one oxygen atom incorporated on the rhodium sublattice of RhAl at 2.3 Å below the Al/Rh-terminated (110) face, O displaced from the lattice site after relaxation | rev-vdW-DF2 (remark: metastable, as the impurity lies over 1 eV lower away from the site) | vertical offset of O above the highest atoms of the clean substrate -2.19 Å | displacement Δr of O from its nominal lattice site 1.11 Å | O–Al NN distance 2.01 Å | O–Rh NN distance 2.15 Å | q_Bader(O) -1.61 e | maximum host-atom displacement 0.26 Å
O in place of one Ru atom in the top plane of the Ru(10-11) surface, O relaxes off the site | rev-vdW-DF2 | vertical offset of O above the highest atoms of the clean substrate 0.81 Å | displacement Δr of O from its nominal lattice site 2.23 Å | O–Ru NN distance 2.01 Å | q_Bader(O) -0.85 e | maximum host-atom displacement 0.11 Å
O in place of one Si atom 4.4 Å below the Si-terminated tetragonal WSi2(112) surface, O relaxes off the site | rev-vdW-DF2 | vertical offset of O above the highest atoms of the clean substrate -2.74 Å | displacement Δr of O from its nominal lattice site 1.67 Å | O–Si NN distance 1.71 Å | q_Bader(O) -1.38 e | maximum host-atom displacement 0.58 Å
one oxygen atom incorporated on the iridium sublattice of IrAl at 0.3 Å below the Al/Ir-terminated (110) face, O displaced from the lattice site after relaxation | rev-vdW-DF2 (remark: metastable, as the impurity lies lower away from the site) | vertical offset of O above the highest atoms of the clean substrate 0.99 Å | displacement Δr of O from its nominal lattice site 2.25 Å | O–Al NN distance 1.75 Å | O–Ir NN distance 2.00 Å | q_Bader(O) -1.18 e | maximum host-atom displacement 0.18 Å
O adsorbed on Cu(111), most favorable site, 2.0 O atoms nm⁻² | rev-vdW-DF2 | vertical offset of O above the highest atoms of the clean substrate 1.19 Å | O–Cu NN distance 1.89 Å | q_Bader(O) -0.92 e
atomic O on the Ru/Si-terminated CsCl-type RuSi(110) surface, most favorable site, 1.4 O atoms nm⁻² | rev-vdW-DF2 | vertical offset of O above the highest atoms of the clean substrate 1.10 Å | O–Si NN distance 1.64 Å | q_Bader(O) -1.32 e
atomic O on the Si-terminated MnP-type RhSi(011) surface, axes b < a < c, 1.3 O atoms/nm², most stable site | rev-vdW-DF2 | vertical offset of O above the highest atoms of the clean substrate 1.22 Å | O–Si NN distance 1.61 Å | q_Bader(O) -1.25 e
O substituting for one Co atom at a depth of 1.9 Å in Co/Si-terminated CoSi2(110), O displaced from the lattice site after relaxation | rev-vdW-DF2 (remark: metastable, as the impurity lies over 1 eV lower away from the site) | vertical offset of O above the highest atoms of the clean substrate -2.06 Å | displacement Δr of O from its nominal lattice site 1.08 Å | O–Si NN distance 1.75 Å | q_Bader(O) -1.68 e | maximum host-atom displacement 0.34 Å
O_Si in Ti5Si3(0001) (top surface layer, Si/Ti-terminated) | rev-vdW-DF2 (remark: metastable, as the impurity lies lower away from the site) | vertical offset of O above the highest atoms of the clean substrate -0.48 Å | displacement Δr of O from its nominal lattice site 0.78 Å | O–Ti NN distance 2.03 Å | q_Bader(O) -1.33 e | maximum host-atom displacement 0.55 Å
interstitial O in the subsurface of Si-terminated PtSi(011), axes b < a < c, the most weakly bound atom of an adsorbed layer of 10.1 O atoms/nm² (8 per cell), with the others left on the surface, most stable site up to 2.37 Å deep | rev-vdW-DF2 (remark: a host atom moved far off its site; metastable, as a structure with a displaced host atom lies over 1 eV lower) | vertical offset of O above the highest atoms of the clean substrate -1.49 Å | O–Si NN distance 1.76 Å | O–Pt NN distance 2.14 Å | minimum separation between this O and the remaining O adatoms 2.88 Å | q_Bader(O) -1.47 e
subsurface interstitial O under the Co/Si-terminated CoSi(100) surface, 1.3 O atoms/nm², most stable site 2.15 to 4.3 Å deep | rev-vdW-DF2 | vertical offset of O above the highest atoms of the clean substrate -2.92 Å | O–Si NN distance 1.73 Å | O–Co NN distance 1.85 Å | q_Bader(O) -1.50 e
subsurface interstitial O under the ferromagnetic Co(0001) surface, 2.1 O atoms/nm², most stable site 2.15 to 4.3 Å deep | rev-vdW-DF2 | vertical offset of O above the highest atoms of the clean substrate -2.90 Å | O–Co NN distance 1.90 Å | q_Bader(O) -1.06 e | change in the slab's magnetic moment 0.5 μB